DFT results

formula & symmetry & case & method & lowest ω$_{opt}$(Γ) (< 0 if imaginary) [cm^-1] \\
\hline
orthorhombic tin(IV) oxide (SnO$_2$) & Ibam & at p = 6 GPa & HSE06+D3 & 101.2 \\
CoAuCu & P3m1 & +1% biaxial strain in the (11-20) plane & EAM (force field) & 66.54 \\